Compound & System & Functional & Remark & Result \\
\hline
hydroxylated (0001) surface of wurtzite ZnO with 5.6 bridging OH groups per nm² & S atom (in SH; bonded to H, and to Zn of the surface; accepting an H bond from O) of reacted H2S (split into SH (on Zn) and H (on O)), adsorbed at a surface density of 0.92 × 10¹⁴ per cm² & r2SCAN ΔSCF on r2SCAN+rVV10 geometries & its lab check passed, but had no case like this; the slab has an unscreened polarization field; the slab's own field lowers the top's lines by roughly 0.2 eV against the substrate's; other products may be lower & S 2p3/2 XPS binding energy referred to the vacuum level of the surface before adsorption and calibrated to a single measured peak 165.30 eV \\
gaseous dimethyl disulfide (Me2S2) & S atom (bonded to C and S; one of 2 alike), isolated molecule & r2SCAN ΔSCF on r2SCAN+rVV10 geometries & - & S 2p3/2 ionization potential (IP, relative to vacuum, aligned to one experimental line) 169.25 eV; S 2p3/2 chemical shift referenced to the sulfur atom bonded to 2 H in the free H$_{2}$S molecule -0.95 eV; initial-state S 2p3/2 chemical shift referenced to S bonded to 2 H atoms in the free H$_{2}$S molecule 0.13 eV; final-state contribution to the S 2p3/2 core-level shift relative to S bonded to 2 H in gas-phase H$_{2}$S -1.08 eV \\
Si(100)-(2×1):H with H–Si–Si–H dimers & S atom (bonded to 2 Si of the surface) of adsorbed atomic S, adsorbed at a surface density of 0.85 × 10¹⁴ per cm² & HSE06 ΔSCF on r2SCAN+rVV10 geometries & its lab check passed, but had no case like this; a bond of the surface opens & S 2p3/2 XPS binding energy referred to the vacuum level of the surface before adsorption and calibrated to a single measured peak 166.53 eV \\
amorphous Al2O3 with 7.2 OH per nm² & S atom (bonded to 3 O and C) of intact adsorbed MeSO3H, coverage 0.90 per nm² & r2SCAN ΔSCF on r2SCAN+rVV10 geometries & its lab check passed, but had no case like this; one small patch, and a learned potential made the glass; the surface is metastable, as it has a lower form; at best metastable, as a reacted form is lower & S 2p3/2 XPS binding energy referred to the vacuum level of the surface before adsorption and calibrated to a single measured peak 174.34 eV \\
clean (010) face of orthorhombic NiSi (Pnma, shortest axis b) & S atom (bonded to 2 C, and to Si of the surface) of intact adsorbed thiophene, adsorbed at a surface density of 0.89 × 10¹⁴ per cm² & RPBE ΔSCF on r2SCAN+rVV10 geometries & its lab check passed, but had no case like this; the thin slab distorts; the surface is metastable, as it has a lower form & S 2p3/2 binding energy (referenced to the Fermi level, calibrated to one measured line) 163.61 eV \\
bare W(110) & S atom (in C6H5S; bonded to C, and to 3 W of the surface) of reacted PhSH (split into C6H5S (on W) and H (on W)), coverage 0.88 per nm² & RPBE ΔSCF on r2SCAN+rVV10 geometries & its lab check passed, but had no case like this; other products may be lower & S 2p3/2 binding energy (referenced to the Fermi level, calibrated to one measured line) 163.07 eV \\
Ru(0001), with a full layer of H in fcc hollows & S atom (bonded to 3 Ru of the surface) of adsorbed atomic S, coverage 0.99 per nm² & RPBE ΔSCF on r2SCAN+rVV10 geometries & - & S 2p3/2 binding energy (referenced to the Fermi level, calibrated to one measured line) 161.64 eV \\
Ir(111), with a quarter layer of O in fcc hollows (2×2) & S atom (bonded to 3 Ir of the surface) of reacted COS (split into CO (on Ir) and S (on Ir)), coverage 0.98 per nm² & PBEsol ΔSCF on r2SCAN+rVV10 geometries & its lab check passed, but had no case like this; other products may be lower & S 2p3/2 binding energy (referenced to the Fermi level, calibrated to one measured line) 162.22 eV \\
clean (110)-oriented NiAl surface & S atom (bonded to 2 O, and to Ni of the surface) of intact adsorbed SO2, adsorbed at a surface density of 1.08 × 10¹⁴ per cm² & r2SCAN ΔSCF on r2SCAN+rVV10 geometries & its lab check passed, but had no case like this & S 2p3/2 binding energy (referenced to the Fermi level, calibrated to one measured line) 164.52 eV \\
hydroxyl-covered monoclinic HfO$_{2}$($\bar{1}$11) with OH densities of 2.3 nm⁻² (terminal) and 2.3 nm⁻² (bridging) & S atom (bonded to H and C, and to Hf of the surface; donating an H bond to O) of intact adsorbed BuSH, adsorbed at a surface density of 0.76 × 10¹⁴ per cm² & PBEsol ΔSCF on r2SCAN+rVV10 geometries & its lab check passed, but had no case like this & S 2p3/2 XPS binding energy referred to the vacuum level of the surface before adsorption and calibrated to a single measured peak 168.22 eV \\
zinc-blende ZnS(110), with one H2S for each top Zn, a third of them split into SH and H & surface S atom (bonded to 3 Zn, and to Hf of the adsorbate; 1.7 Å below the adsorbate-free surface's top heavy atom) beside the adsorbed product of the step S-H* + HfCl4 → S-HfCl3* + HCl, adsorbed at a surface density of 0.82 × 10¹⁴ per cm² & r2SCAN ΔSCF on r2SCAN+rVV10 geometries & its lab check passed, but had no case like this; the surface is metastable, as it has a lower form; the product may have lower forms & S 2p3/2 XPS binding energy referred to the vacuum level of the surface before adsorption and calibrated to a single measured peak 166.55 eV; ΔBE(S 2p3/2) vs. the substrate peak 0.18 eV; initial-state component of the S 2p3/2 binding energy shift with respect to the substrate line 0.12 eV; S 2p3/2 XPS shift due to final-state effects, measured from the substrate's own peak 0.06 eV \\
SiO$_{2}$(101) (α-cristobalite, single SiOH: 4.9 nm⁻²) & S atom (in a molecule with no bond to the surface; bonded to 3 O and C) of intact adsorbed MeSO3H, adsorbed at a surface density of 0.61 × 10¹⁴ per cm² & HSE06 ΔSCF on r2SCAN+rVV10 geometries & its lab check passed, but had no case like this & S 2p3/2 XPS binding energy referred to the vacuum level of the surface before adsorption and calibrated to a single measured peak 174.55 eV \\
SiO$_{2}$ on (001) silicon & added S atom (bonded to 1 H at 1.34 Å and 1 Si at 2.12 Å with an angle of 91°; 2.7 Å into the amorphous SiO2 from the interface) at a Si dangling bond (backed by three O) with added SH (charge 0; 3.3 Å into the amorphous SiO2 from the interface) in a stack & PBEsol ΔSCF on HSE06 geometries & atoms' shifts narrowly missed their lab check; one small model of the interface & XPS binding energy of S 2p3/2 from the silicon valence-band edge, calibrated to a single measured peak 163.46 eV \\
surface-hydroxylated bixbyite-structured Y$_{2}$O$_{3}$(111) bearing 3.1 bridge-bonded OH per nm² & S atom (in C2H5S; bonded to C, and to 3 Y of the surface) of the adsorbed product of the step OH* + EtSH → SEt* + H2O, adsorbed at a surface density of 0.52 × 10¹⁴ per cm² & HSE06 ΔSCF on r2SCAN+rVV10 geometries & its lab check passed, but had no case like this; the product may have lower forms & S 2p3/2 XPS binding energy referred to the vacuum level of the surface before adsorption and calibrated to a single measured peak 165.71 eV \\
Mo(110)-(2×1) with 0.5 ML of O in threefold hollow sites & S atom (bonded to H and C, and to Mo of the surface) of intact adsorbed PhSH, adsorbed at a surface density of 0.89 × 10¹⁴ per cm² & PBEsol ΔSCF on r2SCAN+rVV10 geometries & its lab check passed, but had no case like this & S 2p3/2 binding energy (referenced to the Fermi level, calibrated to one measured line) 163.87 eV \\
(0001) surface of β-Si$_{3}$N$_{4}$ with NH$_{2}$ and NH coverages of 6.0 and 6.0 nm⁻² & S atom (bonded to N of the surface; accepting 2 H bonds from N) of adsorbed atomic S, adsorbed at a surface density of 0.67 × 10¹⁴ per cm² & PBEsol ΔSCF on r2SCAN+rVV10 geometries & its lab check passed, but had no case like this; at best metastable, as a reacted form is lower & S 2p3/2 XPS binding energy referred to the vacuum level of the surface before adsorption and calibrated to a single measured peak 165.23 eV \\
clean (110)-oriented RuAl surface & S atom (bonded to 2 Ru and Al of the surface) of reacted COS (split into CO (on Ru) and S (on Al and Ru)), adsorbed at a surface density of 1.00 × 10¹⁴ per cm² & RPBE ΔSCF on r2SCAN+rVV10 geometries & its lab check passed, but had no case like this; other products may be lower & S 2p3/2 binding energy (referenced to the Fermi level, calibrated to one measured line) 161.40 eV \\
Rh(111) (clean surface) & S atom (in C4H9S; bonded to C, and to 3 Rh of the surface) of reacted BuSH (split into C4H9S (on Rh) and H (on Rh)), adsorbed at a surface density of 1.01 × 10¹⁴ per cm² & r2SCAN ΔSCF on r2SCAN+rVV10 geometries & its lab check passed, but had no case like this; other products may be lower & S 2p3/2 binding energy (referenced to the Fermi level, calibrated to one measured line) 162.83 eV \\
Si-terminated bare CoSi$_{2}$(111) surface (outermost trilayer Si-Co-Si) & S atom (bonded to H and C, and to Co of the surface) of intact adsorbed BuSH, adsorbed at a surface density of 0.91 × 10¹⁴ per cm² & RPBE ΔSCF on r2SCAN+rVV10 geometries & its lab check passed, but had no case like this & S 2p3/2 binding energy (referenced to the Fermi level, calibrated to one measured line) 163.53 eV \\
TiN(111), with a full layer of O in the places of the next N, and H on one O in three & S atom (in F4S, which has no bond to the surface; bonded to 4 F) of reacted SF6 (split into F4S (with no bond to the surface) and 2 × F (on Ti)), coverage 1.08 per nm² & PBEsol ΔSCF on r2SCAN+rVV10 geometries & its lab check passed, but had no case like this; an idealized termination; other products may be lower; a charge-transfer final state, so the main line may lie higher & S 2p3/2 binding energy (referenced to the Fermi level, calibrated to one measured line) 168.14 eV \\
hydroxylated monoclinic ZrO2(-111), with 4.5 bridging OH per nm² & S atom (in CH3O3S; bonded to 3 O and C) of reacted MeSO3H (split into CH3O3S (on Zr) and H (on O)), coverage 0.75 per nm² & PBEsol ΔSCF on r2SCAN+rVV10 geometries & its lab check passed, but had no case like this; other products may be lower & S 2p3/2 XPS binding energy referred to the vacuum level of the surface before adsorption and calibrated to a single measured peak 173.22 eV \\
AlN(10$\bar{1}$0) with one NH$_{2}$ adsorbed at each top-layer Al site and one H at each top-layer N site & S atom (in SH, which has no bond to the surface; bonded to H; accepting 5 H bonds from N) of reacted H2S (split into SH (with no bond to the surface) and H (on N)), adsorbed at a surface density of 1.08 × 10¹⁴ per cm² & PBEsol ΔSCF on r2SCAN+rVV10 geometries & its lab check passed, but had no case like this; other products may be lower & S 2p3/2 XPS binding energy referred to the vacuum level of the surface before adsorption and calibrated to a single measured peak 164.91 eV \\
Cu(111) (clean surface) & S atom (in F3S, which has no bond to the surface; bonded to 3 F) of reacted SF6 (split into F3S (with no bond to the surface) and 3 × F (on Cu)), adsorbed at a surface density of 1.14 × 10¹⁴ per cm² & PBEsol ΔSCF on r2SCAN+rVV10 geometries & its lab check passed, but had no case like this; other products may be lower; a charge-transfer final state, so the main line may lie higher & S 2p3/2 binding energy (referenced to the Fermi level, calibrated to one measured line) 168.39 eV \\